DFT results

Compound  Symmetry  Case  Theory  Remark  Result
amorphous In-Ga-Zn oxide (In:Ga:Zn = 1:3:6)  -  O atom (bonded to 1 Ga and 3 Zn; 3.04 Å from the defect) at interstitial H (charge -1; as H on metal; nearest metals Zn at 1.7 Å, Zn at 1.9 Å, Zn at 2.0 Å, Zn at 3.1 Å and Zn at 3.4 Å)  LAK on r2SCAN geometries  such values missed their lab check; a learned potential made the glass; usually not the lowest form at this charge; includes a lasting rearrangement of the glass; the sign means little, as η is near 1  quadrupole coupling C_Q of ¹⁷O -1.95 MHz
AlN in the NaCl (B1) structure containing 8.33% lithium and 16.7% hafnium on the metal sites  -  relaxed lattice parameters and positions (zero stress), one Al$_{36}$Hf$_{8}$Li$_{4}$N$_{48}$ SQS, no configurational averaging  DFT-r2SCAN  not checked against measurements  lattice constant a 4.175 Å
GaAs  F$\bar{4}$3m, no. 216  undissociated screw dislocation with interstitial Cu at its core,, Burgers vector 1/2⟨110⟩, line along ⟨110⟩, core structure: glide set, reconstructed with a double period, one defect per 16.0 Å of line  DFT-r2SCAN  not checked against measurements  transition level above the bulk valence band (+1/0, at the core) 0.49 eV; transition level above the bulk valence band (0/-1, at the core) 0.56 eV
MgO  Fm$\bar{3}$m, no. 225  Co$_\text{Mg}$, total magnetic moment 2 μB for q = +1 and 3 μB for q = 0, metastable configuration at q = +1  HISS  a lower electronic state was found; such values missed their lab check  vertical emission energy if radiative (electron capture at charge +1) 4.35 eV; vertical photoionization energy (electron release from charge 0) 7.57 eV; vertical emission energy if radiative (hole capture at charge 0) 0.24 eV; vertical photoionization energy (hole release from charge +1) 3.46 eV
bare Al(111) substrate  -  ordered monolayer of the sulfonic acid C10H5F17O3S (R-SO3H → RSO3* + ½ H2, R = 1H,1H,2H,2H-perfluorodecyl), grafting density 2.42 molecules/nm², 1 per simulation cell  r2SCAN+rVV10 on rev-vdW-DF2 geometries  this kind of calculation missed its lab check; such changes were mostly too negative; a thicker slab binds a little more weakly  change in work function on coating 0.06 eV
AlN(10-10), with one OH on each top Al and one H on each top N  -  those unreacted N-H bonds that were held in place (6 per cell) around the step O-H* + SiMe3(NMe2) → O-SiMe3* + HNMe2, 0.9 nm² cell  finite-field PBEsol  not checked against measurements; each bond is taken as a local mode  summed infrared intensity of their stretches (before the step, field normal to the surface) 123 km/mol
a-GaZnO (Ga:Zn = 1:5)  -  Ga atom (bonded to 4 O; 3.12 Å from the defect) at interstitial H (charge -1; as a hydroxyl; nearest metals Zn at 2.4 Å, Zn at 2.4 Å, Zn at 2.5 Å, Ga at 2.6 Å and Zn at 2.8 Å)  DFT-r2SCAN  such values missed their lab check; a learned potential made the glass; metals trap two of the electrons, and in HSE06 such forms are almost never as stable as charge +1  quadrupole coupling C_Q of ⁷¹Ga -12.0 MHz; field-gradient asymmetry η 0.85
hydroxylated monoclinic HfO$_{2}$($\bar{1}$11) slab carrying 2.3 bridging and 2.3 terminal OH groups per square nanometer  -  band of the antisymmetric C-H stretch of CH3 bonded to C (3 modes per cell) at the reacting site after the step O-H* + GaEt3 → O-GaEt2* + C2H6, 1.3 nm² supercell  r2SCAN+rVV10  the product may have lower forms  mean length of the stretching bonds 1.095 Å; Cartesian force constant between the bond's two atoms (along the bond) 29.3 eV/Å²
Al$_{2}$SiO$_{5}$-on-GaN heterostructure with (0001) substrate orientation  -  N atom (bonded to 1 Ge at 1.90 Å and 3 Ga at 1.98 to 2.00 Å; bonded to the added Ge; 1.5 Å into the GaN from the interface at the Ga face (0001) of GaN) at a Ga dangling bond (backed by three N) with Ge in place of the Ga (charge +1; spin moment 1 μB; 0.9 Å into the GaN from the interface at the Ga face (0001) of GaN) in a stack  r2SCAN ΔSCF on HSE06 geometries  atoms' shifts narrowly missed their lab check; one small model of the interface; the mean of any spin-split line  core-level N 1s binding-energy shift (relative to the mean line inside the GaN without the defect) 0.87 eV
zircon (ZrSiO$_{4}$)  -  N$_\text{O}$–Al$_\text{Si}$, charge +3, spin 1/2, about C1 symmetry, nucleus: Zr with 8 O at 2.08 to 2.65 Å, 3.44 Å from the atom with the most spin  DFT-HSE06  the isotropic part lacks core polarization  axial ⁹¹Zr hyperfine coupling b (A∥ = a + 2b) -1.65 MHz
wurtzite Zn0.67Mg0.33O with Ga on 8.33% of the cation sites and compensating vacancies on 4.17% of the cation sites  -  stress-free, one quasi-random Zn26Mg16Ga4O48 cell  DFT-PBEsol  not checked against measurements  electromechanical coupling kt² 18.9 %
a free-standing (112) film of 8 cation layers cut from tetragonal (P42/nmc) ZrO2  -  indexed on a 3.6 × 3.6 × 5.2 Å cell, with 1 HF taken up on each face per 37 Å² cell  r2SCAN+rVV10  not checked against measurements; it may have no barrier to the lower form; only metastable  change from the bulk in the spacing between cation layers 3 and 4 (counted from the surface, mean of both faces) 0.2 %; change from the bulk in the spacing between cation layers 4 and 5 (counted from the surface, mean of both faces) -0.5 %
monoclinic ZrO$_{2}$ (P21/c) alloyed with La and W at 6.25% and 3.12% of the metal sites, respectively  -  relaxed lattice parameters and positions (zero stress), one Zr$_{29}$La$_{2}$WO$_{64}$ SQS, no configurational averaging  r2SCAN+rVV10  not checked against measurements  energy relative to the polar Pca21 phase -14.1 meV per formula unit
In$_{2}$O$_{3}$ (amorphous)  -  In atom (bonded to 5 O; 2.90 Å from the defect) at interstitial H (charge +1; as a hydroxyl; nearest metals In at 2.4 Å, In at 2.6 Å, In at 2.7 Å, In at 2.9 Å and In at 3.0 Å)  DFT-r2SCAN  not checked against measurements; a learned potential made the glass; without the cell's charged background, about 0.2 eV higher per unit of positive charge; with the core hole its sign may differ  initial-state In 1s binding-energy shift (relative to its element's mean in the defect-free film) 0.57 eV; initial-state In 1s binding-energy shift (relative to the same atom without the defect) 0.03 eV
regular Si-Si bond with added H and F near the interface of SiO2 on Si0.75Ge0.25(001) strained to Si  -  depth in Si$_{0.75}$Ge$_{0.25}$ = 1.6 Å, relative to interface 1  DFT-HSE06  one site in one model; its depth differs with its charge; not checked against measurements  passivation reaction energy (negative if exothermic) exchanging atoms with H2 molecules and F2 molecules (Fermi level at mid-gap of Si0.75Ge0.25) -3.68 eV; passivation reaction energy (negative if exothermic) from HF (Fermi level at mid-gap of Si0.75Ge0.25) -0.78 eV
wurtzite GaN  P6$_{3}$mc, no. 186  Si$_\text{Ga}$–Ca$_\text{Ga}$, charge 0, atom: Ca with 4 N at 2.21 to 2.26 Å, part of the defect  HSE06 ΔSCF on r2SCAN geometries  such values missed their lab check, which had only other elements  core-level Ca 2p binding-energy shift (relative to Ca on Ga's site at charge -1) 0.55 eV
initially clean Au(100) after adsorption of 3.0 F atoms per nm²  -  surface unit cell of 1.34 nm²  r2SCAN+rVV10  -  mean Bader charge before the modification (surface Au bonded to 1 F of the added atoms) -0.05 e; mean Bader charge after the modification (surface Au bonded to 1 F of the added atoms) 0.22 e; mean length of the intact back bonds to Au before the modification (surface Au bonded to 1 F of the added atoms) 2.891 Å; mean length of the intact back bonds to Au after the modification (surface Au bonded to 1 F of the added atoms) 2.951 Å
diffusion of the interstitial B along the Σ3 (112)[1-10] symmetric tilt grain boundary in CsCl-type RuAl  -  -  DFT-PBEsol  not checked against measurements  migration barrier (along [1-10]) 1.87 eV; migration barrier (along [11-1]) 2.56 eV; migration barrier in the easiest direction minus the bulk's 0.50 eV; migration barrier in the easiest direction minus the bulk's, plus the segregation energy -0.86 eV
a bilayer of MoSiGeN4 (N-Si-N-Mo-N-Ge-N from the bottom) in AbBcBbA CbBaBbC stacking  -  sites lettered from the bottom, anions in capitals  r2SCAN+rVV10  not checked against measurements  energy relative to AbBcBbA BaAcAaB stacking 43.55 meV per unit cell; electrostatic potential step (vacuum above minus below) -1035.9 mV; electron transfer from the lower layer to the upper -0.55 ×10¹² cm⁻²
clean Cu$_{2}$O(111)  -  C atom (bonded to H and 2 C; one of 3 alike) of intact adsorbed pyridine, adsorbed at a surface density of 0.81 × 10¹⁴ per cm²  r2SCAN on r2SCAN+rVV10 geometries  another termination may be more stable; the surface is metastable, as it has a lower form; includes a rearrangement of the slab; less sure, as electrons probably drifted into a level that the hole pulls down  Bader charge of C (with the core hole, counting its charge) -1.24 e; adsorbate's gain of Bader electrons with the core hole (which overstates the charge transfer) 0.29
the reaction MoO2Cl2* → MoO2Cl* + Cl* on Si-terminated tetragonal MoSi2(112) precovered with 5.6 I per nm²  -  1.24 nm² cell  RPBE//rev-vdW-DF2  the surface itself rearranges; the layer rearranges into a higher form than its reference, and a lower one may exist; the search may have missed a lower arrangement of the layer; only an estimate, as no saddle converged; further bonds break past the saddle  energy of the transition state relative to the gas-phase reactant 1.53 eV; energy of the transition state less that on the clean surface, both relative to the gas 2.74 eV
a-GaZnO (Ga:Zn = 5:1)  -  Ga atom (bonded to 4 O; 3.88 Å from the defect) at an O vacancy (charge +2; the missing O was bonded to 3 Ga; nearest metals Ga at 2.0 Å, Ga at 2.1 Å, Ga at 2.7 Å, Ga at 2.7 Å and Zn at 3.2 Å)  LAK on r2SCAN geometries  such values missed their lab check; a learned potential made the glass  quadrupole coupling C_Q of ⁷¹Ga 17.4 MHz
oxalic-acid-induced rupture of the Ti-O linkage in the Ti(OH)$_{3}$-OTi(OH)$_{3}$ cluster (a model of TiO$_{2}$) in aqueous solution  -  pathway with the entering group first bound to the metal, at 1 M etchant with 3 more explicit waters  LC-ωPBE-D3(BJ)/SMD//B3LYP-D4  this method missed its lab check; includes the metal's uptake of water; the metal may hold too few waters; forms with a further bridge, which can be much lower, were left out  Gibbs energy of the reactant complex relative to the separated reactants (25 °C) -13.2 kJ/mol; Gibbs energy of the first transition state relative to the separated reactants (Ti-O forms, 25 °C) 7.6 kJ/mol; Gibbs energy of the first intermediate relative to the separated reactants (with the bond whole and a new group other than water on the metal, 25 °C) -25.3 kJ/mol; Gibbs energy of the second intermediate relative to the separated reactants (with the bond whole and a new group other than water on the metal, 25 °C) -72.0 kJ/mol; Gibbs energy of the third transition state relative to the separated reactants (Ti-O breaks, 25 °C) -22.0 kJ/mol; Gibbs energy of the product complex relative to the separated reactants (25 °C) -54.3 kJ/mol
amorphous In-Ga-Zn oxide (In:Ga:Zn = 1:4:1)  -  O atom (bonded to 2 In and 2 Ga; to 1 In and 2 Ga without the defect; 3.46 Å from the defect) at an O vacancy (charge +2; the missing O was bonded to 2 In and 1 Ga; nearest metals In at 2.3 Å, Ga at 2.7 Å, In at 2.8 Å, Ga at 3.1 Å and Ga at 3.3 Å)  HSE06 on r2SCAN geometries  such values missed their lab check; a learned potential made the glass  quadrupole coupling C_Q of ¹⁷O -3.54 MHz